When Rb2Ca2AsSb in P4mm is calculated with DFT (PBEsol), the bulk elastic modulus is 20 GPa.